Calculated properties

GGA-PBEsol gives K2Mg5Sn3 [I4/mmm] (r2SCAN structure) a mean Fermi velocity of 3.56 ×10⁵ m/s.
ωB97M-V/SMD//B3LYP-D4 predicts that the breaking of the W-O bond in a cluster model of WO₃, WO₂(OH)-OWO₂OH, on reaction with Cl⁻ in the aqueous phase (3 additional explicit waters, etchant concentration 1 mol/L, via initial coordination of the entering group to the metal) (remark: this method missed its lab check; includes the metal's uptake of water; the metal may hold too few waters; forms with a further bridge, which can be much lower, were left out) has an electronic energy of the reactant complex relative to the separated reactants of -84.2 kJ/mol, an electronic energy of the first transition state relative to the separated reactants (W-Cl forms) of -72.6 kJ/mol, an electronic energy of the first intermediate relative to the separated reactants (with the bond whole and a new group other than water on the metal) of -113.2 kJ/mol, an electronic energy of the second transition state relative to the separated reactants (H transfer) of -66.5 kJ/mol, an electronic energy of the second intermediate relative to the separated reactants (with the bond whole and a new group other than water on the metal) of -76.9 kJ/mol and an electronic energy of the third transition state relative to the separated reactants (W-O breaks) of -62.1 kJ/mol.
GGA-PBEsol predicts that vacancy-mediated vanadium diffusion on the Ti sublattice in C54 titanium disilicide [#70] (path: the lowest for long-range travel along one line) (remark: a rival form or path lies close; not checked against measurements) has a lowest principal value of the saddle's elastic dipole less the ground state's orientation average (positive if it expands the crystal) of 2.1 eV, a middle principal value of the saddle's elastic dipole less the ground state's orientation average (positive if it expands the crystal) of 8.6 eV and a highest principal value of the saddle's elastic dipole less the ground state's orientation average (positive if it expands the crystal) of 17.6 eV.
r²SCAN ΔSCF predicts that the B–vacancy complex (B_{Si}–V_{N}) in orthorhombic disilicon dinitride oxide (Si₂N₂O) [#36] (charge 0, atom: O with 1 B at 1.38 Å and 1 Si at 1.65 Å, 1.4 Å from the defect) (remark: such values missed their lab check) has a core-level O 1s binding-energy shift (relative to the perfect crystal) of 0.27 eV, an initial-state part of the O 1s shift (relative to the perfect crystal) of 0.31 eV and a final-state (screening) part of the O 1s shift (relative to the perfect crystal) of -0.04 eV.
RPBE on rescaled rev-vdW-DF2 geometries predicts that one Mg atom filling a single Sc vacancy 0.2 Å beneath the Al/Sc-terminated (111) facet of Al₃Sc (remark: the same calculation in rev-vdW-DF2 missed its lab check on pure metals) has a substitution energy (Mg taken from solid Mg, Sc returned to solid Sc) of 1.33 eV and a segregation energy (from the like site 4.9 Å deep, negative if this site is favored) of -0.70 eV.
r²SCAN+rVV10 predicts that the reaction C3H9Si* + H2 → C3H10Si + H* at a full inhibitor layer of (diethylamino)trimethylsilane (bound by SiMe3(NEt2) + H* → SiC3H9* + C4H11N; 2.7 per nm²) on amorphous Al₂O₃ with 7.2×10¹⁴ OH/cm² (slab cell with a surface area of 1.11 nm²) (remark: one patch of a glass that a learned potential made; the slab has a lower form) has a length of the new H-O bond in the product of 0.96 Å.
r²SCAN gives monoclinic (P21/c) ZrO2 with Mg on 3.12% of the cation sites and compensating vacancies on 1.56% of the O sites (clamped to the polar phase's (001) plane at +2% biaxial strain, in its own lowest orientation, one quasi-random Zr31MgO63 cell) (remark: not checked against measurements) an energy relative to the polar Pca21 film of -79.5 meV per formula unit.
r²SCAN ΔSCF on r²SCAN+rVV10 geometries predicts that a C atom (in C2H6N; bonded to 3 H and N; one of 2 alike) of the adsorbed product of the step Hf(NMe2)4 → Hf(NMe2)3* + NMe2* on clean GaN(101̄0) slab (θ = 1.01 nm⁻²) (remark: not checked against measurements; the product may have lower forms) has a core-level C 1s binding-energy shift (relative to C bonded to 3 H and N in gaseous Hf(NMe2)4) of -0.64 eV, an initial-state part of the C 1s shift (relative to C bonded to 3 H and N in gaseous Hf(NMe2)4) of 0.77 eV and a final-state (screening) part of the C 1s shift (relative to C bonded to 3 H and N in gaseous Hf(NMe2)4) of -1.41 eV.
r²SCAN gives a single F-for-O substitution in an amorphous oxide with cation composition In:Ga:Zn = 1:2:1 (fourfold O site in the pristine host, with Zn at 1.99 Å, In at 2.16 and 2.23 Å, and Ga at 2.18 Å) (remark: a learned potential made the glass; not checked against measurements; one site in one model; includes a lasting rearrangement of the glass) a transition level below conduction band (+1/-1) of -0.70 eV.
PBEsol on rescaled r²SCAN geometries gives one additional O atom incorporated in an amorphous Ir₄₅Ta₅₅ matrix (no ZPVE, mean of per-cell values) (remark: not checked against measurements; a site's energy may be too low, if the glass itself settled; a learned potential made the glass) a solution energy at the most stable site (per atom, from triplet O2 gas) of -3.54 eV.
RPBE//r²SCAN+rVV10 gives anatase TiO₂(101), initially without adsorbates, modified by swapping 7.8 O per square nanometre for 2 F apiece (A = 1.16 nm² per surface cell) (remark: a rebuilt layer, which a real surface needn't reach) a shift of the vacuum level from the unmodified surface (against the potential deep in the slab) of 1.77 eV.
B2GP-PLYP-D3(BJ)//ωB97X-D3(BJ) gives the gas-phase dissociation SiCl(OMe)3 → Si(OMe)3 + Cl (remark: not checked against measurements) a bond dissociation energy at 0 K of 5.11 eV.
r²SCAN predicts that a Zr vacancy in monoclinic zirconia (total magnetic moment 1 μB for q = -3 and 0 μB for q = -4) (remark: one charge is never the lowest (negative U); the carrier changes its orbital on the way; such barriers missed their lab check, and real ones can be far lower) has a classical capture barrier from the configuration-coordinate curves (electron capture at charge -3) of 0.41 eV.
transition-state theory on r²SCAN+rVV10 (no better than guessing on published processes) gives the initial uptake of tricarbonyl(cycloheptatriene)molybdenum after the inhibitor butanal (100 Pa; a full layer wherever it stays) on adsorbate-free TiN(100) paired with non-crystalline SiO₂ bearing 4.1 OH per square nanometre (partial pressure of the precursor: 10 Pa) (remark: this method missed its lab check on sticking probabilities; first steps on ideal surfaces, not a film's selectivity; one patch of a glass that a learned potential made; the limits are for a further step that takes 1 s or no time; the slab has a lower form; this approach missed its lab check on selectivity; uptake on SiO2 may be too low; uptake on TiN(100) may be too low) a lower limit of log10 of the uptake rate on TiN(100) over that on SiO2 (250 °C) of -24.6, a lower limit of log10 of the uptake rate on TiN(100) over that on SiO2 (350 °C) of -20.9, a upper limit of log10 of the uptake rate on TiN(100) over that on SiO2 (250 °C) of -21.9 and a upper limit of log10 of the uptake rate on TiN(100) over that on SiO2 (350 °C) of -16.6.
r²SCAN+rVV10 predicts that a single Ru adatom on Mo(110) with Si in a quarter of its top layer (remark: the added element's arrangement is assumed) has a distance to the nearest Mo atom (at the easiest hop's saddle) of 2.30 Å, a height above the clean surface's outermost atom (at the easiest hop's saddle) of 1.77 Å, a Bader charge (at the easiest hop's saddle) of -0.46 e and a magnitude of its Hirshfeld spin moment (at the easiest hop's saddle) of 0.65 μB.
LAK gives tetragonal LaAl₄ [#139] (r²SCAN geometry) a ballistic conductance per area (across the (001) plane) of 0.629 ×10¹⁵ S/m², a ballistic conductance per area (across the (100) plane) of 0.515 ×10¹⁵ S/m², a ballistic conductance per area (across the (110) plane) of 0.519 ×10¹⁵ S/m², a ballistic conductance per area (across the (101) plane) of 0.522 ×10¹⁵ S/m² and a ballistic conductance per area (across the (111) plane) of 0.525 ×10¹⁵ S/m².
HSE06 ΔSCF on r²SCAN+rVV10 geometries predicts that a C atom (in C2H4; bonded to 2 H and C, and to C of the surface) of reacted C2H4 (turned into C3H7 (with CH3 from the slab, on Si)) on amorphous SiO₂ surface with Si-CH₃ species at an areal density of 4.1 nm⁻² (θ = 0.69 nm⁻²) (remark: not checked against measurements; one small patch, and a learned potential made the glass; other products may be lower) has a core-level C 1s binding-energy shift (relative to C bonded to 2 H and C in gaseous C2H4) of -1.00 eV.
ωB97M-V//ωB97X-D3(BJ) predicts that the gas-phase dissociation Sn(NHMe)(NEtMe)⁻ → Sn(NHMe) + NEtMe⁻ (remark: not checked against measurements) has a dissociation energy at 0 K of 2.31 eV.
r²SCAN gives wurtzite AlN with Y on 16.7% of the cation sites ((0001) film at +3% biaxial strain, one quasi-random Al40Y8N48 cell) (remark: not checked against measurements) a longitudinal sound speed along c at open circuit of 8.96 km/s.
r²SCAN+rVV10 predicts that a surface Al atom (bonded to 6 Ni and 2 Al, and to N of the adsorbate; 0.2 Å above the adsorbate-free surface's top heavy atom) beside intact adsorbed NH3 on clean NiAl(110) slab (θ = 1.08 nm⁻²) has a shortest bond length Al-Ni of 2.51 Å, a longest bond length Al-Ni of 2.67 Å, a shortest bond length Al-Al of 2.88 Å, a longest bond length Al-Al of 2.89 Å and a bond length Al-N (to the adsorbate) of 2.07 Å.
harmonic transition-state theory on rev-vdW-DF2 gives the reaction Mo(N(CH3)2)2* → Mo(CH3NCH2)(N(CH3)2)* + H* on Si-terminated Mo3Si(110) (remark: this method missed its lab check on barriers; the barrier may be too low, as DFT didn't follow the whole path) a log10 of the forward rate constant in s⁻¹ (200 °C) of 4.3, a log10 of the forward rate constant in s⁻¹ (300 °C) of 5.9, a log10 of the forward rate constant in s⁻¹ (400 °C) of 7.0 and a log10 of the backward rate constant in s⁻¹ (300 °C, per site at unit coverages) of 7.0.
RPBE//rev-vdW-DF2 predicts that the reaction Pt(CH3)2* + O* → Pt(CH2)(CH3)* + OH* on Pt(111) has an activation barrier from the separately adsorbed reactants of 1.30 eV.
r²SCAN predicts that cubic aluminum (Al) [#225] (under equibiaxial tensile strain in the (111) plane, relaxed along the normal) has a strain normal to the plane (at 0.8% biaxial strain) of -0.6 %, a strain normal to the plane (at 2% biaxial strain) of -1.5 %, a strain normal to the plane (at 4% biaxial strain) of -3.0 %, a strain normal to the plane (at 6% biaxial strain) of -4.4 %, a strain normal to the plane (at 8% biaxial strain) of -5.9 % and a strain normal to the plane (at 10% biaxial strain) of -7.3 %.
r²SCAN+rVV10 predicts that the reaction SiH4(g) → SiH3* + H* (dissociative adsorption) at two bonded surface atoms (bare Ge and bare Ge) on otherwise H-covered Ge(110) (1.36 nm² cell) (remark: this method missed its lab check on barriers) has an activation barrier (from the adsorbed state) of 0.71 eV, a transition-state energy (relative to the separated reactants) of 0.42 eV, a reverse barrier of 2.04 eV and an overall barrier (largest rise from any state to a later one) of 0.71 eV.